First-principles data

InHg2RbTe4(010) slab (I222), 13.2 Å film
functional: DFT (LDA)
electron affinity: 4.10 eV

Zn4STeSe2 (Pm)
functional: DFT-PBEsol
ρ_calc: 5.244 g cm⁻³
average nearest-neighbor distance: 2.417 Å
cell length a: 6.950 Å
unit-cell parameter b: 4.023 Å
lattice parameter c: 13.33 Å
conventional unit cell angle β: 100.1 degrees